DFT results

Within r²SCAN, an O atom (bonded to 2 In and 2 Zn; 3.70 Å from the defect) at interstitial H (charge +1; as a hydroxyl; nearest metals Ga at 2.3 Å, In at 2.6 Å, Ga at 2.6 Å, Zn at 2.7 Å and Ga at 2.9 Å) in a-InGaZnO₄ (remark: not checked against measurements; a learned potential made the glass; without the cell's charged background, about 0.2 eV higher per unit of positive charge; with the core hole its sign may differ) is found to have an initial-state O 1s binding-energy shift (relative to its element's mean in the defect-free film) of 0.38 eV and an initial-state O 1s binding-energy shift (relative to the same atom without the defect) of 0.16 eV.